Calculated properties

Calculations on thermal ALD of Mo on Mo(110) from MoHCp(CO)3, then O2, then NH3 (doses: 10 Pa for 2 s then 100 Pa for 10 s then 100 Pa for 10 s, with 5 s purges) with a mean-field microkinetic model on RPBE//rev-vdW-DF2 (worse than guessing on published processes) (remark: this model missed its lab check; the model has no sink for the precursor's carbon, so any that stays limits growth; saturation is unsure, as dense layers rebuild the surface; self-limited growth, with solid Mo4O11 favoured; growth that counts as self-limited may still rise with the dose) yield a net Mo growth per cycle (300 °C) of 6.3 atoms/nm².